Computed values

compound; system; method; remark; mean reaction energy (from zero up to this coverage) [eV]; mean reaction energy (from 1.9 per nm² up to this coverage) [eV]
3.7 Cl/nm² adsorbed on the initially bare 4H-SiC (11-20) surface; reaction 1/2 Cl2(g) → Cl(surface), 1.07 nm² surface cell; RPBE//r²SCAN+rVV10; r2SCAN+rVV10 missed its lab check on metals; -1.82; -1.79